Computed values

Crystal & Space group & System & Functional & Result \\
\hline
PdTe$_{2}$ & C2/m, monoclinic & - & WC & D(E) averaged from about 0.4 eV below to about 0.4 eV above E$_{F}$ 0.467 states/eV per atom \\
MoReS$_{2}$Te$_{2}$ & Imm2, orthorhombic & - & PBE & D(E) averaged from about 0.4 eV below to about 0.4 eV above E$_{F}$ 0.403 states/eV per atom \\
RuCuAl$_{4}$ & P4/nmm, tetragonal & substitutional Pt impurity at the Ru site, 1 in 4 & AM05 & D(E) averaged from about 0.4 eV below to about 0.4 eV above E$_{F}$ 0.419 states/eV per atom \\
WMoN$_{2}$ & R3, rhombohedral & - & PBEsol & D(E) averaged from about 0.4 eV below to about 0.4 eV above E$_{F}$ 0.449 states/eV per atom \\
Pt2Al3 & P-3m1 & under -0.8% of biaxial strain in the (0001) plane & PBEsol & D(E) averaged from about 0.4 eV below to about 0.4 eV above E$_{F}$ 0.185 states/eV per atom \\
AlCu & P-1, triclinic & substitutional Ge impurity at the Al site (next to 5 Al and 6 Cu), 1 in 15 & PBE & D(E) averaged from about 0.4 eV below to about 0.4 eV above E$_{F}$ 0.224 states/eV per atom \\
Pt4S2Se3Te3 & P3m1 & Cl substituting for S (site 1 of 2), 25% Cl & PBEsol & D(E) averaged from about 0.4 eV below to about 0.4 eV above E$_{F}$ 0.392 states/eV per atom \\
Ga$_{5}$PN$_{3}$As & Cm, monoclinic & - & PBE & D(E) averaged from about 0.4 eV below to about 0.4 eV above E$_{F}$ 0.039 states/eV per atom; mixing energy relative to Ga$_{5}$P$_{4}$As and Ga$_{5}$N$_{4}$As in the Cm structure 78.18 meV per atom \\